compound  space group  case  method  remark  bulk modulus B [GPa]
RbLi2BiCl6  R-3  -  DFT-PBEsol  -  15
TiPt6Sn  P4/mmm  -  DFT-PBEsol  -  243
Fe3Ni7  C2/m  -  MEAM (force field)  -  182
Zr4SiN5  R-3m  -  PET-OMat-S (machine-learned potential)  -  228
BeCdSnO4  P-42c  -  MACE-MPA-0 (machine-learned potential)  -  83
FeCoPt  P63/mmc  -  DFT-PBEsol  -  240
KBaBi  P-62m  -  PET-OMat-S (machine-learned potential)  -  19
SrPtPb6  P4/mmm  -  MACE-MPA-0 (machine-learned potential)  -  38
ZnNi3S4  P-43m  -  WC  -  56
TiGa3  Pm-3m  -  HSE03  -  101
TiTa  Pmmn  -  DFT-r2SCAN  -  152
Cd2ZnC10N4O8H14Cl4  P-1  -  DFT-r2SCAN  -  20
ScAs3Se4Te2  Cm  -  PET-OMat-S+D3(BJ) (machine-learned potential)  -  34
Ni7Si  P-6m2  -  PET-OMat-S (machine-learned potential)  -  207
SrEuPd2As2  Imm2  -  MACE-MPA-0 (machine-learned potential)  -  66
IrNiZn6  Pmm2  -  MACE-MPA-0 (machine-learned potential)  -  119
Ca6SnSiNF  F-43m  -  DFT-r2SCAN  -  53
Sr3PbO4  Pm-3m  in the Sr3CaO4 lattice  DFT-r2SCAN  -  120
NiAg4  Immm  in the AuAg4 lattice  SevenNet-l3i5 (machine-learned potential)  -  78
RhGe4  P3121  -  DFT-PBEsol  -  112
Ag7Au  C2/m  in the Ag7Cu lattice  DFT-PBEsol  -  157
ordered Ta0.6Nb0.4C  Immm  -  DFT-PBEsol  -  336
VRu3  Pm-3m  -  PBEsol+SOC  -  306
NbS2H  R3m  -  DFT (LDA)  -  64
WPt4Ag3  I4/mmm  -  DFT-r2SCAN  -  186
ZrRuCoGe  P-43m  -  MACE-MPA-0 (machine-learned potential)  -  207
Bi2SbSe4  Imma  -  GFN1-xTB (tight binding)  doubtful: it relaxed to a cell whose proportions differ from the given one's by over 8%  68
La2YBiTe2  Imm2  -  PET-OMat-S (machine-learned potential)  -  54
MgMnCoPt  F-43m  -  DFT-r2SCAN  -  112
PdSi2  Pnnm  -  DFT-PBEsol  -  146
V4PbSiN2  P2/m  -  DFT-PBEsol  -  180
Sc3BiO  Pm-3m  in the Sc3InO lattice  DFT-PBEsol  -  117